Simulation summary

## bare α-quartz SiO2(0001) surface, dangling bonds closed by siloxane bridges, band of the antisymmetric C-H stretch of CH3 bonded to N (the higher in wavenumber of 2 such; one mode per cell) at the reacting site after the step SiMe3(NMe2) → SiMe3* + NMe2*, 1.4 nm² cell
GGA-PBEsol results
remark: not checked against measurements; the product may have lower forms
per-cell infrared absorption intensity for light polarized normal to the surface: 0.4 km/mol

## β-Si3N4(0001) with 6.0 NH2/nm² and 6.0 NH/nm², band of the symmetric N-H stretch of weakly hydrogen-bonded NH2 bonded to Si (3 modes per cell) at the reacting site before the step N-H* + Mo(NtBu)2(NMe2)2 → N-Mo(NtBu)2(NMe2)* + HNMe2, 1.5 nm² cell
r2SCAN+rVV10 results
remark: not checked against measurements
per-cell infrared absorption intensity for light polarized normal to the surface: 0.0 km/mol

## amorphous InGaZnO4 with a surface OH density of 6.9 nm⁻², band of the bend of OH bonded to Ga (one mode per cell) at the reacting site after the step O-SiH2(NHtBu)* + H2O → O-SiH2(OH)* + tBuNH2 (earlier: SiH2(NHtBu)2 binds at O-H and loses NHtBu as tBuNH2), 1.2 nm² cell
GGA-PBEsol results
remark: not checked against measurements; one small patch, and a learned potential made the glass; the product may have lower forms; rough, from few k-points
infrared intensity per cell, sum of the two in-plane polarizations: 130 km/mol

## otherwise H-passivated (110) surface of Si, band of the bend of SiH bonded to Ge and two Si (mixed with the bend of SiH bonded to three Si; 3 modes per cell) beside the reacting site before the step SiH2Cl2(g) → SiHCl2* + H* (at two bonded surface atoms (bare Ge and bare Ge)), 1.3 nm² cell
GGA-PBEsol results
remark: not checked against measurements; rough, from few k-points
infrared intensity per cell, sum of the two in-plane polarizations: 830 km/mol